DFT results

When the neutral Ge<sub>Pd</sub> defect (4-fold site) in CaPd<sub>2</sub>GaGe (P4/nmm, #129) (calculated in a cell of 30 atoms) is calculated with r2SCAN, the electronic DOS in a window of about ±0.4 eV centered on the Fermi energy is 0.459 states/eV per atom. When the neutral Sn<sub>i</sub> defect in CaB<sub>12</sub>Sn (Fm-3m, #225) (calculated in a cell of 56 atoms) is calculated with LDA, the computed gap between the highest occupied and lowest unoccupied levels is 0.000 eV. When Si substituting for Ge in Mg2AgGeTe4 (I-42m) (1 in 5) is calculated with r2SCAN+SOC (remark: doubtful: it includes the strain energy of another functional's geometry), the ΔE<sub>sub</sub> is 0.00 eV. When ordered Hf<sub>0.5</sub>Ti<sub>0.5</sub>Si<sub>0.5</sub>Ge<sub>0.5</sub> (P2<sub>1</sub>/m, #11) is calculated with MACE-MPA-0 (machine-learned potential), the lowest ω<sub>opt</sub>(Γ) (< 0 if imaginary) is 102.7 cm-1.